{"formula": "amorphous InGaZnO4 quenched at 3 K/ps", "case": "O atom (bonded to 2 Ga and 2 Zn; to 2 Ga and 1 Zn without the defect; 2.63 Å from the defect) at interstitial H (charge -1; as H on metal; nearest metals Zn at 1.5 Å, Ga at 2.5 Å, Ga at 2.7 Å, In at 2.9 Å and Ga at 3.0 Å)", "xc": "r²SCAN", "remark": "not checked against measurements; a learned potential made the glass; usually not the lowest form at this charge; includes a lasting rearrangement of the glass; without the cell's charged background, about 0.2 eV higher per unit of positive charge; with the core hole its sign may differ", "initial-state ΔBE(O 1s) vs. the O mean in the defect-free film [eV]": 0.61, "change in the atom's initial-state O 1s binding energy on introducing the defect [eV]": 0.43}